At the r2SCAN ΔSCF on r2SCAN+rVV10 geometries level, a surface N atom (bonded to 3 Al, and to Sn of the adsorbate; 0.1 Å above the adsorbate-free surface's top heavy atom) beside reacted Sn(NMe2)4 (split into C4H12N2Sn (on Al and N), C2H6N (on Al and N) and C2H6N (on Al)) on pristine AlN(10-10) (coverage 0.59 per nm²) (remark: its lab check passed, but had no case like this; other products may be lower) shows a N 1s BE (vs. E<sub>vac</sub> of the adsorbate-free surface, one-point calibration to experiment) of 400.76 eV, a nitrogen 1s core-electron binding energy shift (ΔCEBE) from the same level in the substrate of -0.35 eV, an initial-state contribution to the N 1s core-level shift relative to the substrate peak of -0.14 eV and a final-state (screening) contribution to the N 1s binding energy shift from the substrate line of -0.21 eV.
According to PBEsol ΔSCF on r2SCAN+rVV10 geometries, a surface N atom (bonded to 2 H and Si, and to Hf of the adsorbate; donating an H bond to O; 0.5 Å below the adsorbate-free surface's top heavy atom; one of 2 alike) beside intact adsorbed HfF4 on a-Si<sub>2</sub>N<sub>2</sub>O carrying 1.7 NH<sub>2</sub>, 3.4 OH and 3.4 NH groups per square nanometre (coverage 0.85 per nm²) (remark: its lab check passed, but had no case like this; one small patch, and a learned potential made the glass; the surface is metastable, as it has a lower form) has a N 1s BE (vs. E<sub>vac</sub> of the adsorbate-free surface, one-point calibration to experiment) of 404.14 eV and a nitrogen 1s core-electron binding energy shift (ΔCEBE) from the same level in the substrate of 1.85 eV.
At the PBEsol ΔSCF on r2SCAN+rVV10 geometries level, an N atom (bonded to 2 C and Zr; one of 2 alike) of intact adsorbed Zr(NMe2)4 on Ge(100)-p(2×2) (clean, buckled dimers) (coverage 0.78 per nm²) (remark: its lab check passed, but had no case like this) shows a N 1s BE (vs. E<sub>vac</sub> of the adsorbate-free surface, one-point calibration to experiment) of 403.10 eV.
According to HSE06 ΔSCF on r2SCAN+rVV10 geometries, an N atom (in C6H18N3Zr; bonded to 2 C and Zr; one of 3 alike) of the adsorbed product of the step O-H* + Zr(NMe2)4 → O-Zr(NMe2)3* + HNMe2 on hydroxylated wurtzite ZnO(10-10), with 3.0 terminal OH, 3.0 bridging OH and 3.0 H2O per nm² (coverage 0.75 per nm²) (remark: its lab check passed, but had no case like this; the product may have lower forms) has a N 1s BE (vs. E<sub>vac</sub> of the adsorbate-free surface, one-point calibration to experiment) of 402.17 eV.
At the RPBE ΔSCF on r2SCAN+rVV10 geometries level, an N atom (in C6H14N; bonded to 2 C, and to 2 Co of the surface) of the adsorbed product of the step SiH3(NiPr2) → SiH3* + NiPr2* on bare Co(0001) slab (coverage 1.19 per nm²) (remark: its lab check passed, but had no case like this; the product may have lower forms) shows a N 1s core-level binding energy (CLBE, Fermi-level reference, aligned to one measured peak) of 397.69 eV.
At the PBEsol ΔSCF on r2SCAN+rVV10 geometries level, an N atom (in C8H20N2OTa; bonded to C and Ta, and to Hf of the surface) of the adsorbed product of the step O-Ta(NtBu)(NEt2)2* + H2O → O-Ta(NtBu)(NEt2)(OH)* + HNEt2 (earlier: Ta(NtBu)(NEt2)3 binds at O-H and loses NEt2 as HNEt2) on hydroxylated (-111) face of monoclinic-phase HfO<sub>2</sub> bearing 2.3 terminal and 2.3 bridging OH groups per square nanometer (coverage 0.76 per nm²) (remark: its lab check passed, but had no case like this; the product may have lower forms) shows a N 1s BE (vs. E<sub>vac</sub> of the adsorbate-free surface, one-point calibration to experiment) of 401.69 eV.
At the RPBE ΔSCF on r2SCAN+rVV10 geometries level, a surface N atom (bonded to 3 Ti, and to Al of the adsorbate; level with the adsorbate-free surface's top heavy atom) beside the adsorbed product of the step N-H* + AlCl3 → N-AlCl2* + HCl on TiN(111) with NH adsorbed at 100% of the lattice positions that the next N atoms would occupy (coverage 1.08 per nm²) (remark: its lab check passed, but had no case like this; an idealized termination; the product may have lower forms) shows a N 1s core-level binding energy (CLBE, Fermi-level reference, aligned to one measured peak) of 395.97 eV and a nitrogen 1s core-electron binding energy shift (ΔCEBE) from the same level in the substrate of -1.25 eV.
At the PBEsol ΔSCF on r2SCAN+rVV10 geometries level, a surface N atom (bonded to 2 Si, and to C of the adsorbate; 0.2 Å below the adsorbate-free surface's top heavy atom) beside intact adsorbed HCOOH on bare β-Si3N4(0001) (coverage 0.67 per nm²) (remark: its lab check passed, but had no case like this; the surface is metastable, as it has a lower form; at best metastable, as a reacted form is lower) shows a N 1s BE (vs. E<sub>vac</sub> of the adsorbate-free surface, one-point calibration to experiment) of 404.01 eV and a nitrogen 1s core-electron binding energy shift (ΔCEBE) from the same level in the substrate of 1.19 eV.
At the r2SCAN ΔSCF on r2SCAN+rVV10 geometries level, an N atom (in a molecule with no bond to the surface; bonded to 2 C and Si; accepting an H bond from O) of intact adsorbed SiH3(NiPr2) on amorphous InGaZnO<sub>4</sub> surface with OH at an areal density of 6.9 nm⁻² (coverage 0.86 per nm²) (remark: its lab check passed, but had no case like this; one small patch, and a learned potential made the glass; the surface is metastable, as it has a lower form) shows a N 1s BE (vs. E<sub>vac</sub> of the adsorbate-free surface, one-point calibration to experiment) of 403.34 eV.
According to r2SCAN ΔSCF on r2SCAN+rVV10 geometries, an N atom (bonded to 2 C and Zr, and to Si of the surface; one of 2 alike) of intact adsorbed Zr(NMe2)4 on pristine NiSi(010) in the Pnma setting with b as the smallest lattice parameter (coverage 0.44 per nm²) (remark: its lab check passed, but had no case like this; the thin slab distorts; the surface is metastable, as it has a lower form; partly dissociated, with a bond stretched by over 18%) has a N 1s core-level binding energy (CLBE, Fermi-level reference, aligned to one measured peak) of 399.02 eV.
At the PBEsol ΔSCF on r2SCAN+rVV10 geometries level, an N atom (bonded to O, and to Ta of the surface) of intact adsorbed NO on uncovered, distorted (100) face of TaN in its cubic phase (coverage 0.65 per nm²) (remark: its lab check passed, but had no case like this; the thin slab distorts; the surface is metastable, as it has a lower form; the slab is probably too thin, so it may be 0.4 eV off; a bond of the surface opens) shows a N 1s core-level binding energy (CLBE, Fermi-level reference, aligned to one measured peak) of 397.78 eV and a nitrogen 1s core-electron binding energy shift (ΔCEBE) from the same level in the substrate of -0.86 eV.
According to HSE06 ΔSCF on r2SCAN+rVV10 geometries, an N atom (bonded to H, C and N; donating an H bond to O) of intact adsorbed 1,2,4-triazole on hydroxylated monoclinic ZrO2(-111), with 4.5 bridging OH per nm² (coverage 0.75 per nm²) (remark: its lab check passed, but had no case like this) has a N 1s BE (vs. E<sub>vac</sub> of the adsorbate-free surface, one-point calibration to experiment) of 406.29 eV.
At the r2SCAN ΔSCF on r2SCAN+rVV10 geometries level, an N atom (bonded to 2 C and Hf, and to Ti of the surface; one of 2 alike) of intact adsorbed Hf(NMe2)4 on OH-terminated anatase TiO<sub>2</sub>(001) (4.7 terminal OH nm⁻²) (coverage 0.78 per nm²) (remark: its lab check passed, but had no case like this; the real surface's full reconstruction is left out; at best metastable, as a reacted form is lower) shows a N 1s BE (vs. E<sub>vac</sub> of the adsorbate-free surface, one-point calibration to experiment) of 403.34 eV.
According to PBEsol ΔSCF on r2SCAN+rVV10 geometries, a surface N atom (bonded to 3 Ga, and to F of the adsorbate; 0.1 Å below the adsorbate-free surface's top heavy atom) beside reacted SF6 (split into F3S (on N), F (on N) and 2 × F (on Ga)) on pristine GaN(10-10) (coverage 1.01 per nm²) (remark: its lab check passed, but had no case like this; other products may be lower; less sure, as electrons probably drifted into a level that the hole pulls down) has a N 1s BE (vs. E<sub>vac</sub> of the adsorbate-free surface, one-point calibration to experiment) of 404.56 eV and a nitrogen 1s core-electron binding energy shift (ΔCEBE) from the same level in the substrate of 2.48 eV.
According to r2SCAN ΔSCF on r2SCAN+rVV10 geometries, an N atom (in NH2; bonded to 2 H, and to 2 W of the surface) of the adsorbed product of the step NH3 → NH2* + H* (NH3 dissociates at a bond to H) on bare W(110) slab (coverage 0.88 per nm²) (remark: its lab check passed, but had no case like this; the product may have lower forms) has a N 1s core-level binding energy (CLBE, Fermi-level reference, aligned to one measured peak) of 398.21 eV.
According to PBEsol ΔSCF on r2SCAN geometries, an added N atom (bonded to 1 Ta at 1.85 Å and 2 Hf at 2.14 to 2.19 Å; 2.1 Å into the amorphous HfO2 from the electrode's outer plane) at N on O's site (2.1 Å into the amorphous HfO2 from the electrode's outer plane) in a stack of amorphous HfO2 between TaN(001) electrodes with 4.8 more O per nm² (remark: atoms' shifts narrowly missed their lab check; one small model of the interface; the stack has a lower, rebuilt form; includes a wider rearrangement of the stack) has a N 1s XPS peak position in binding energy (E<sub>F</sub> = 0, calibrated to one measured peak) of 396.50 eV, a N 1s binding energy shift with respect to the average peak position within the electrode without the defect of -1.80 eV, a ΔE<sub>init</sub>(N 1s) relative to the mean binding energy inside the electrode of the defect-free cell of -1.95 eV and a screening term of ΔBE(N 1s) vs. avg. BE inside the electrode without the defect of 0.15 eV.